DFT results

Pd in place of one Sc atom 4.9 Å below the Al/Sc-terminated Al3Sc(111) surface; BEEF-vdW on rescaled rev-vdW-DF2 geometries (remark: the same calculation in rev-vdW-DF2 missed its lab check on pure metals); substitution energy E_sub (Pd on the Sc site, elemental solid reference states): 1.24 eV